Simulation summary

| Formula | Space group | Case | Functional | Result |
|---|---|---|---|---|
| AlGa2In3P6 | P-4m2, tetragonal | - | PBEsol | min. optical phonon freq. at Γ (imag. as negative) 52.64 cm⁻¹ |
| ordered GaAs0.25P0.75 | I-42m, tetragonal | - | r2SCAN | volumetric mass density 4.450 g/cm³; mean distance to the closest neighbouring atom 2.371 Å; lattice parameter a 5.504 Å; c lattice constant 11.01 Å; ⟨d⟩ from the P site to its 4 NNs 2.366 Å |
| Zr2V | P6/mmm, hexagonal | - | SevenNet-0 (machine-learned potential) | formation energy 0.41 eV/atom |
| In2Ni | Fm-3m, cubic | in the PdIn2 lattice | r2SCAN | total magnetic moment per atom 0.00 μB per atom |